{"compound": "Au2CsK2P2Rb", "space_group": "Pm", "system": "-2% equibiaxial strain in (001)", "method": "LDA", "calculated lowest direct bandgap [eV]": 0.785}
{"compound": "LiLu2RuO6 (lithium lutetium ruthenium oxide)", "space_group": "P2_1/c", "method": "GGA-PBEsol", "cell volume per atom [Å³/atom]": 10.7}
{"compound": "YCuSSe", "space_group": "Cmm2", "method": "GGA-PBEsol", "remark": "without LO-TO splitting", "highest-frequency Γ mode without LO–TO splitting [cm-1]": 335}
{"compound": "CaLaNb2O6 (calcium lanthanum niobium oxide)", "space_group": "R32", "method": "HSE12s+SOC", "DOS within ~0.2 eV of E_F [states/eV per atom]": 0.422}
{"compound": "intermetallic WPdPt", "space_group": "Cmcm", "system": "+2.4% equibiaxial strain in (100)", "method": "r²SCAN", "distance from W to its farthest first-shell neighbor [angstrom]": 2.829, "(100) out-of-plane strain [%]": -1.335}
{"compound": "B3N2P", "space_group": "I-4m2", "system": "pressure: 3 GPa", "method": "HSE06", "calculated energy gap [eV]": 2.39}
{"compound": "N2Ni3Si4Sr2Zn", "space_group": "C222", "method": "GGA-PBEsol", "bulk modulus B [GPa]": 123}
{"compound": "intermetallic RbKLiBi", "space_group": "P2_1/m", "method": "MS0", "electron effective mass m* [m0]": 0.14}
{"compound": "BiSbSe2Te", "space_group": "P2_1/m", "method": "r²SCAN+rVV10", "harmonic mean of the directional hole effective masses [m0]": 0.328}
{"compound": "Cs4K2Rb2SSe3", "space_group": "Fmm2", "method": "HSE06", "cell volume per atom [Å³/atom]": 44.9}
{"compound": "intermetallic Ti2RuZn", "space_group": "P4/mmm", "system": "ε_[001] = -2%, uniaxial", "method": "GGA-PBEsol", "calculated energy gap [eV]": 0.00}
{"compound": "AgHg2ScSe4", "space_group": "I-42m", "method": "r²SCAN", "cell volume per atom [Å³/atom]": 28.6}